Simulation summary

When the etch step *GaF3 + HCl(g) → *GaF3-Cl + H (on 1 O), where Cl is shared with Ga (HCl splitting its H-Cl bond) on fluorinated β-Ga2O3(010), with 2.9 terminal F and 8.7 bridging F per nm² (1.37 nm² cell) is calculated with r2SCAN+rVV10 (remark: the surface is metastable, as it has a lower form), the Ga-Cl distance at the transition state (a bond that the reaction forms) is 2.85 Å, the scissile Cl–H bond length in the transition structure is 1.54 Å and the lower limit on the imaginary-mode frequency νi at the saddle point is 291 cm⁻¹.